crystal  space group  case  functional  quadrupole coupling constant C_Q(²⁷Al) [MHz]  Voronoi spin population of the atom [electrons]
wurtzite AlN  P63mc  vacancy of N, charge -2, spin 1/2, about Cs symmetry, nucleus: Al with 4 N at 1.87 to 1.91 Å, 3.35 Å from the atom with the most spin, mean of 2 alike  PBEsol on HSE06 geometries  -3.34  0.006
sapphire (aluminum(III) oxide)  -  V_O-C_O, charge -1, spin 1/2, about C1 symmetry, nucleus: Al with 5 O at 1.86 to 1.97 Å, with the most spin  r2SCAN on HSE06 geometries  3.44  0.291